Computed values

(0 1 0)-oriented monoclinic Ti₃Bi₄O₁₂ surface, outermost layer 2 O, subsurface 2 O and O
functional: r2SCAN
E_surf: 1.06 J/m²

(1 0 0)-oriented Ga₂Au surface (No. 225), outermost layer a half-occupied layer of Au, subsurface 2 Ga
functional: r2SCAN
E_surf: 0.86 J/m²

beta-Ga₂O₃, calcium–nitrogen defect pair (Ca(Ga)–N(O))
functional: HSE06
M_tot (q = +3): 1 Bohr magnetons
M_tot (q = -1): 1 Bohr magnetons
M_tot (q = -2): 0 Bohr magnetons

(1 1 1)-oriented B2 AlRu surface, outermost layer Ru, subsurface Al
functional: r2SCAN
E_vac − E_F: 4.53 eV

(1 0 3)-oriented Mn₂La₂O₃Se₂ surface (No. 139), outermost layer a half-occupied layer of MnO, subsurface Se, from the bulk band edges
functional: HSE06
ionization energy: 4.72 eV

CuKS (No. 62), interstitial hydrogen (Hᵢ)
functional: DD-RSH-CAM
(+1/0) charge transition level above the VBM: 2.58 eV
(+1/0) charge transition level below the CBM: 2.08 eV
(0/-1) charge transition level above the VBM: 2.86 eV
(0/-1) charge transition level below the CBM: 1.80 eV

TlLi₅O₄ (No. 137), nitrogen on the oxygen site (N(O)), Wyckoff site 8g, x = 0.25, y = 0.64, z = 0.02
functional: r2SCAN with HSE06 band edges
number of singly occupied orbitals in the +3 charge state: 0.00
number of singly occupied orbitals in the +1 charge state: 2
number of singly occupied orbitals in the 0 charge state: 1
number of singly occupied orbitals in the -1 charge state: 0.00

(0 0 1)-oriented OsSm₃O₇ surface (No. 63), outermost layer 2 O, subsurface SmOs and, on the other side, outermost layer Sm₂O₃, subsurface 2 O
functional: r2SCAN
average surface energy of the two slab faces: 1.38 J/m²
energy of filled surface states above the top of the valence band: 0.55 eV
isotropic part of the mean tensile surface stress: 0.1 N/m